Calculated properties

DFT (r2SCAN) predicts that HfZrCSb [P63mc] has a permittivity at 633 nm (ε1) of -5.7 and a permittivity at 633 nm (ε2) of 19.
DFT (r2SCAN) gives CoFe$_{7}$ [Immm, orthorhombic] a permittivity at 633 nm (ε1) of -1.5 and a permittivity at 633 nm (ε2) of 19.
DFT (r2SCAN) gives YNi3Ga4 [P4/mmm] a permittivity at 633 nm (ε1) of -6.5 and a permittivity at 633 nm (ε2) of 15.
DFT (r2SCAN) gives Ta$_{2}$C (tantalum hemicarbide) [Pnma, orthorhombic] a permittivity at 633 nm (ε1) of 5.6 and a permittivity at 633 nm (ε2) of 23.
DFT (r2SCAN) predicts that Sn$_{3}$GaNi$_{4}$La$_{2}$ [P-4m2, tetragonal] has a permittivity at 633 nm (ε1) of -2.3 and a permittivity at 633 nm (ε2) of 12.
DFT (r2SCAN) gives AgY$_{2}$ [Cmcm, orthorhombic] a permittivity at 633 nm (ε1) of -1.6 and a permittivity at 633 nm (ε2) of 14.
DFT (r2SCAN) gives SrIr2Ge2 [I4/mmm] a permittivity at 633 nm (ε1) of 2.8 and a permittivity at 633 nm (ε2) of 15.
r²SCAN+rVV10 predicts that La$_{8}$Sb$_{4}$AsSe$_{3}$ [R-3m, rhombohedral] has a permittivity at 633 nm (ε1) of 8.5 and a permittivity at 633 nm (ε2) of 6.3.
DFT (r2SCAN) predicts that Ga$_{4}$Cu$_{2}$Sc$_{3}$ [C2/m, monoclinic] has a permittivity at 633 nm (ε1) of -2.4 and a permittivity at 633 nm (ε2) of 16.
DFT (r2SCAN) gives Zr2Pt2Au [P4/mbm] a permittivity at 633 nm (ε1) of 1.0 and a permittivity at 633 nm (ε2) of 14.
DFT (r2SCAN) predicts that ZnSc$_{4}$GeC$_{2}$ [P-6m2, hexagonal] has a permittivity at 633 nm (ε1) of -0.53 and a permittivity at 633 nm (ε2) of 16.
DFT (r2SCAN) gives GaNd [Cmcm, orthorhombic] a permittivity at 633 nm (ε1) of 3.7 and a permittivity at 633 nm (ε2) of 14.
DFT (r2SCAN) predicts that Nb$_{2}$GeB [P6$_{3}$/mmc, hexagonal] has a permittivity at 633 nm (ε1) of 9.1 and a permittivity at 633 nm (ε2) of 17.
DFT (r2SCAN) predicts that RhPt3B2 [Pm] has a permittivity at 633 nm (ε1) of 2.4 and a permittivity at 633 nm (ε2) of 18.
DFT (r2SCAN) predicts that RhNb$_{6}$Sb [Pm-3, cubic] has a permittivity at 633 nm (ε1) of -12 and a permittivity at 633 nm (ε2) of 36.
DFT (r2SCAN) predicts that CaPdAlSi2 [I-4m2] has a permittivity at 633 nm (ε1) of 5.6 and a permittivity at 633 nm (ε2) of 18.